We ran DFT-PBEsol on vanadium on the In site in Ni3Sn-type Ni3In (dopant: V, 16.7%) and found that its electronic DOS in a window of about ±0.4 eV centered on the Fermi energy is 1.181 states/eV per atom, its total spin magnetic moment of the cell is 0.000 μB and its largest local magnetic moment (spin contribution) is 0.000 μB.
We ran rVV10 on Mg2SeI2 (#164) and found that its minimum optical phonon frequency ω_min at the Γ point (imaginary modes negative) is 45.03 1/cm.
When the (101) surface of Mg4SnSb (P4/mmm) (15.7 Å film) is calculated with DFT (LDA), the electronic DOS in a window of about ±0.2 eV centered on the Fermi energy is 0.439 states/eV per atom.
When a (11-20)-cut slab of NbRuCo (~8 Å thick, outermost Co replaced by Ni) is calculated with optPBE-vdW, the electronic DOS in a window of about ±0.2 eV centered on the Fermi energy is 0.910 states/eV per atom.